| crystal | space group | theory | remark | energy of mixing from KI and KH in the Fm-3m structure [meV/atom] |
|---|---|---|---|---|
| K₄H₃I | Pm-3m, No. 221 | AM05 | doubtful: the cell and its end members may not have kept one structure | 128.2 |